Calculated properties

| formula | space group | case | functional | remark | result |
|---|---|---|---|---|---|
| HfO2 in the amorphous state | - | reaction Hf-O + H2 → Hf-H + H-O of one molecule with one Hf-O bond, for one representative 2.2 Å Hf–O bond, attacked Hf coordinated by 8 O, leaving O by 3 Hf, at 103° and 144° to the breaking bond | PBE0-D3(BJ) on r2SCAN+rVV10 geometries | a learned potential made the glass | computed Γ-point band gap of the cell before the molecule is introduced 6.33 eV; computed E_g(Γ) of the cell in the reactant complex 6.35 eV |
| amorphous InGaZnO4 of low density (5.53 g/cm³) | - | In atom (bonded to 4 O; to 5 O without the defect; 2.64 Å from the defect) at an O vacancy holding one H (charge +1; as H on metal; the missing O was bonded to 3 In and 1 Ga; nearest metals Ga at 1.9 Å, In at 2.2 Å, In at 2.4 Å, In at 2.6 Å and Zn at 3.3 Å) | DFT-r2SCAN | not checked against measurements; a learned potential made the glass; includes a lasting rearrangement of the glass; without the cell's charged background, about 0.2 eV higher per unit of positive charge; with the core hole its sign may differ | initial-state In 1s core-level binding energy shift relative to the In average in the defect-free film 0.17 eV; In 1s binding energy shift in the initial-state approximation, relative to the same atom without the defect 0.05 eV |
| α-cristobalite SiO2(101) with 4.9 single silanols per nm² | - | reaction O-HfCl3* + H2O → O-HfCl2(OH)* + HCl (co-reactant's ligand exchange; following O-H* + HfCl4 → O-HfCl3* + HCl; the grafted Hf is bonded to one O and one OH of the surface), 1.63 nm² cell | transition-state theory on rev-vdW-DF2//r2SCAN+rVV10 | r2SCAN+rVV10 missed its lab check on barriers; the products lie above the transition state | log rate (base 10, s⁻¹ per free site) with the gas at 1 Torr as the initial state, at 200 °C 2.9; log rate (base 10, s⁻¹ per free site) with the gas at 1 Torr as the initial state, at 300 °C 2.9; log rate (base 10, s⁻¹ per free site) with the gas at 1 Torr as the initial state, at 400 °C 3.0; log10 of the rate constant in s⁻¹ from the adsorbed state at 100 °C 2.3; log10 of the rate constant in s⁻¹ from the adsorbed state at 200 °C 4.8; log10 of the rate constant in s⁻¹ from the adsorbed state at 300 °C 6.4 |
| amorphous-phase Ir80Al20 | - | melt-quench model | DFT-PBEsol | a learned potential made the glass | Fermi-level density of states 0.89 states/(eV atom) |
| gaseous Hf(CH2SiMe3)Cl3 | - | name: trichloro(trimethylsilylmethyl)hafnium | ωB97M-V without VV10//ωB97X-D3(BJ) | - | permanent electric dipole moment 1.90 D |
| O on N's site beside a vacancy of N in free-standing monolayer h-BN | - | - | dielectric-dependent range-separated hybrid r2SCAN | - | equilibrium charge state at midgap 0.00 e; upper end of the range of stable charges 2 e; q_min (stable charge states) -1 e |
| hydrogenated amorphous silicon carbon nitride (SiCN:H) with 39 at.% H (model composition Si36N22C28H54) | - | reaction Si-N + NH3 → Si-NH2 + H-N of one molecule with one Si-N bond, Si bonded to 2 N and 2 C is attacked and N bonded to 1 H and 2 Si leaves, its remaining bonds at 116° and 118° to the one 1.77 Å bond chosen for a low TS | PBE0-D3(BJ) on r2SCAN+rVV10 geometries | not checked against measurements; the glass is a bond-switching model | energy of the molecular precursor state relative to the gas-phase molecule plus the empty glass -0.45 eV |
| amorphous mixed oxide of indium, gallium and zinc in the atomic proportions 5:1:6 | - | Zn atom (neighbours O at 1.94, 1.95, 1.96 and 2.21 Å; H at 1.78 Å; nearest metal Zn at 2.96 Å; 1.78 Å from the defect) at interstitial H (charge 0; as H on metal; nearest metals Zn at 1.8 Å, Zn at 1.8 Å, In at 2.1 Å, Zn at 2.9 Å and In at 3.5 Å) | LAK on r2SCAN geometries | a learned potential made the glass; the structure isn't a minimum in HSE06; the isotropic part lacks core polarization; this form is never the stable one in HSE06 | zinc-67 isotropic hyperfine constant -24.9 MHz; ⁶⁷Zn HFC tensor principal value of least magnitude -16.7 MHz; principal value of A(⁶⁷Zn) with the second-largest magnitude -20.9 MHz; ⁶⁷Zn HFC tensor principal value of greatest magnitude -37.0 MHz |
| a free-standing (001) film of 6 cation layers cut from monoclinic (P21/c) HfO2 | - | 2×1 cell, bare, doped with 1 Si for Hf per 53 Å² cell, dopants in the middle layers | one-shot HSE06 on r2SCAN+rVV10 orbitals and geometries | not checked against measurements | ΔE_sol (reactant α-cristobalite, product m-HfO2) 1.839 eV per Si |
| (211) tetragonal Al3Ta surface | I4/mmm | outer planes as cut: Ta/Al/Al/Al at depths of 0.0/0.4/0.8/1.3 Å, axes: 3.8 × 3.8 × 8.6 Å | rev-vdW-DF2 | not checked against measurements | E_surf (at mid-range chemical potentials) 2.72 J m-2; E_surf (Al-poor limit) 2.60 J m-2; E_surf (Al-rich limit) 2.84 J m-2 |
| hydrogenated amorphous silicon carbonitride (SiCN:H) with 21% H (modelled as Si46N32C26H28) | - | one HCl molecule, at one cell's bottleneck, in a ring of 11 Si, 5 C and 6 N atoms, centred 1.77 Å from the nearest atom of the undisturbed glass, closest contact H to H 1.42 Å, at the transition state | r2SCAN+rVV10 | the glass is a bond-switching model; for the intact gas, which may also react with the glass | largest harmonic wavenumber of the guest species with the host immobilized 2420 1/cm; 2nd highest harmonic frequency from the guest-only partial Hessian 480 1/cm; 3rd highest harmonic frequency from the guest-only partial Hessian 450 1/cm; guest harm. vib. freq. (4th highest, glass fixed) 240 1/cm; guest harm. vib. freq. (5th highest, glass fixed) 110 1/cm |
| bare Cu(111) | - | reaction Hf(NEtMe)4 → C12H31HfN4* + H* (by C-H scission; Hf(NEtMe)4 = tetrakis(ethylmethylamido)hafnium) at a full inhibitor layer of pyridine (bound by pyridine → C5H4N* + ½ H2; 4.7 per nm²), less one molecule per cell,, 1.48 nm² cell | r2SCAN+rVV10 | - | transition-state Bader charge of the reacting Cu atom 0.18 e; transition-state Bader charge of the reacting C atom -0.19 e; transition-state Bader charge of the reacting H atom -0.12 e |
| adsorbate-free Co (0001) facet | - | surface Co atom (bonded to 9 Co, and to O of the adsorbate; 0.1 Å above the adsorbate-free surface's top heavy atom; one of 2 alike) beside intact adsorbed acetylacetone (enol), surface concentration Γ = 1.19 nm⁻² | RPBE ΔSCF on r2SCAN+rVV10 geometries | its lab check passed, but had no case like this; about the mean of a spin-split line | Co 2p3/2 binding energy shift relative to the substrate peak -0.20 eV |
| the gas-phase dissociative electron attachment e⁻ + AlCpMe2 → AlMe2 + Cp⁻ | - | - | CCSD(T)//ωB97X-D3(BJ) | not checked against measurements | thermochemical threshold E_th(0 K) 1.61 eV |
| zinc-blende Ge0.5Si0.5 | - | W interstitial (W_i), ordered approximant, zero net defect charge | HSE06 (partly with r2SCAN force constants) + T-matrix and Boltzmann transport | the same calculation in r2SCAN missed its lab check; from a small supercell, whose images affect the defect strongly; the real, disordered material conducts heat much less well | defect density required to reduce the lattice thermal conductivity by 10% at 300 K 1.6e+18 cm⁻³; defect density required to reduce the lattice thermal conductivity by 50% at 300 K 2.2e+19 cm⁻³ |
| single gas-phase pair of neutral Sc and Y atoms | - | in the lowest electronic state located | scalar-relativistic r2SCAN | - | energy difference ΔE between the second-lowest and lowest electronic configurations found at a separation of 0.25 Å 0.03 eV; energy difference ΔE between the second-lowest and lowest electronic configurations found at a separation of 0.3 Å 0.41 eV; energy difference ΔE between the second-lowest and lowest electronic configurations found at a separation of 0.35 Å 0.40 eV; energy difference ΔE between the second-lowest and lowest electronic configurations found at a separation of 0.4 Å 0.30 eV; energy difference ΔE between the second-lowest and lowest electronic configurations found at a separation of 0.45 Å 0.40 eV; energy difference ΔE between the second-lowest and lowest electronic configurations found at a separation of 0.5 Å 0.80 eV |
| interstitial water molecule (undissociated or as an OH pair) in a-In2O3 | - | at a site beside a void where it rests at charge 0 as two hydroxyls, with O bonded to In at 2.19 Å, In at 2.20 Å, In at 2.62 Å, and O bonded to In at 2.21 Å, In at 2.23 Å, Fermi level at the conduction band minimum, against water vapour | DD-PBE0 | a learned potential made the glass; not checked against measurements, and a related check on crystals missed; without dispersion; one site in one model | defect formation energy E^f[X^q] for q = 0 -0.92 eV |
| 1:1 reaction of aqueous [SiO2(OH)2]²⁻ with dissolved C3H4O4 yielding [Si(C3H2O4)(OH)4]²⁻ | - | ligand, in any protonation state: malonate | r2SCAN-D4/SMD//B3LYP-D4 with 12 explicit outer waters | not checked against measurements, and ωB97M-V/SMD's mean absolute error on binding constants is 1.8 log units; a species often fell apart among outer waters | log K at 25 °C 2.6 |
| bare (0001) face of ruthenium | - | tetraisopropoxohafnium adsorbed on a full inhibitor layer of aniline (bound by aniline → C6H6N* + ½ H2; 1.9 per nm²), surface cell area 1.57 nm², p = 10 Pa | transition-state theory on optB88-vdW//r2SCAN+rVV10 | not checked against measurements; with estimated vibrations | log10 θ_eq of the intact molecule at 250 °C, neglecting reactions 0.0 |
| amorphous Ga2O3 | - | H atom (neighbours Ga at 1.56 Å (which has 3 O); nearest O at 2.75 and 2.79 Å) at an O vacancy holding one H (charge +1; as H on metal; the missing O was bonded to 3 Ga; nearest metals Ga at 1.9 Å, Ga at 2.2 Å, Ga at 2.3 Å, Ga at 3.3 Å and Ga at 3.7 Å) | DFT-r2SCAN | such values missed their lab check, which had only other elements; a learned potential made the glass | ²H quadrupole coupling constant C_Q 0.081 MHz; EFG asymmetry parameter η 0.07 |
| Si | - | V_Si-mediated N_Si diffusion, path: the lowest for long-range travel, charge 0 | DFT-r2SCAN | this method missed its lab check | minimum eigenvalue of ΔP_ij = P_ij(saddle) − ⟨P_ij(ground state)⟩, averaged over orientations, P being the elastic dipole tensor (positive for expansion) -8.9 eV; second-largest eigenvalue of the migration dipole tensor P_sad − ⟨P_gs⟩, ground state averaged over its orientations, positive sign for dilation 9.0 eV; maximum eigenvalue of the elastic dipole difference P_saddle − ⟨P_gs⟩, with ⟨ ⟩ the average over orientations (positive = expansive) 23.4 eV |
| L12 Al3Sc | - | substitutional Re impurity at the Sc site (Re_Sc) | DFT-PBEsol | not checked against measurements | formation energy relative to the unstrained crystal at -1.5% hydrostatic volume strain -93 meV; formation energy relative to the unstrained crystal at +1.5% hydrostatic volume strain 91 meV; change in defect formation energy at -2% biaxial strain in the (001) plane -242 meV; change in defect formation energy at +2% biaxial strain in the (001) plane 145 meV; change in defect formation energy at -1% strain under uniaxial stress along [100] -47 meV; change in defect formation energy at +1% strain under uniaxial stress along [100] 32 meV |
| [Ge(H2PO4)(OH)3(H2O)] = [Ge(HPO4)(OH)3]⁻ + H2O + H⁺ in water | - | ligand, in any protonation state: phosphate | ωB97M-V/SMD//B3LYP-D4 with 12 explicit outer waters plus a DLPNO-CCSD(T) correction found without them | the same calculation in ωB97M-V/SMD missed its lab check; the method's mean absolute error on like measurements is 1.9 log units | acid ionization constant (pK_a) at 25 °C 2.7 |
| hydroxyl-terminated α-Al2O3(0001) at a bridging OH coverage of 15.3 nm⁻² | - | surface Al atom (bonded to 5 O, and to F of the adsorbate; 1.3 Å below the adsorbate-free surface's top heavy atom) beside reacted PF5 (split into F4HOP (with OH from the slab, with no bond to the surface) and F (on Al)), surface concentration Γ = 0.73 nm⁻² | HSE06 ΔSCF on r2SCAN+rVV10 geometries | its lab check passed, but had no case like this; its calibration, in a metal, may not carry over; other products may be lower | Al 2p3/2 BE (vs. E_vac of the adsorbate-free surface, one-point calibration to experiment) 77.96 eV |